Computed values

hybrid DFT (HSE06) predicts that the point defect Y_{Nb} in rhombohedral perovskite KNbO3 (1 out of 7) has a calculated widest gap near the Fermi level of 3.285 eV, a calculated gap between filled and empty levels of 0.000 eV, a net spin moment of the cell of 2 μB and a largest spin moment on one atom of 0.323 μB.

hybrid DFT (HSE06) gives the (001) surface of CoAsTe in P213 (8.9 Å film) a calculated smallest direct gap of 1.037 eV.

hybrid DFT (HSE06) gives the (11-20) rhombohedral Cd4HgSTe4 surface in R3m, no. 160 (thickness t = 6.8 Å) a mean distance to the nearest neighbour of 2.702 Å, a distance between the film's outermost nuclei of 5.078 Å and a shortest distance between two atoms of 2.474 Å.

DFT (r2SCAN) predicts that the (11-20) trigonal SrCaSi4 surface in P-3m1, no. 164 (thickness t = 7.8 Å) has a surface energy of 0.76 J/m².